rutile tin(IV) oxide [P42/mnm], substitutional Pd impurity at the Sn site (Pd(Sn)), charge +1, spin 1/2, about C2v symmetry, nucleus: Sn with 6 O at 2.02 to 2.27 Å, 2.27 Å from the atom with the most spin, mean of 2 alike; DD-PBE0 on HSE06 geometries (remark: the isotropic part lacks core polarization); ¹¹⁹Sn isotropic hyperfine parameter 67.1 MHz; axial component b of the tin-119 hyperfine tensor (A∥ = A_iso + 2b) 4.09 MHz